Calculated properties

[GW (G₀W₀@r2SCAN)] Pb2Ge3SeTe4 (Imm2, no. 44): calculated band gap = 0.73 eV
[HSE06] GeGa2O4 (Ama2, no. 40), +1% isotropic strain within the (010) plane: calculated band gap = 4.57 eV
[rVV10] CrCuSi2Te6 (R3, no. 146): calculated band gap = 0.00 eV
[HSE12s+SOC] BaYAu2 (P4/mmm, no. 123), using the BaCaAu2 cell parameters: calculated band gap = 0.00 eV
[r2SCAN] MgZnCd2Te4 (Pm, no. 6): calculated band gap = 1.58 eV
[rSCAN] TiRu4Zn2Ge (P4/mmm, no. 123): calculated band gap = 0.00 eV
[LDA] Ba2Bi2O5 (P21/c, no. 14): calculated band gap = 1.80 eV
[HSE03] Sr2PtAgN (P4/mmm): calculated band gap = 0.00 eV
[LDA] AgCuMgSnTe4 (I-4, no. 82), [001] axis strained by +2%, remaining dimensions unchanged: calculated band gap = 0.00 eV
[r2SCAN] CrCu8 (I4/mmm): calculated band gap = 0.00 eV
[HSE06] Cs3VO4 (I-42m, no. 121): calculated band gap = 4.51 eV
[AK13] ilmenite-type ZnTiO3 (R-3, no. 148): calculated band gap = 3.38 eV [observed: band gap = 3.1 eV]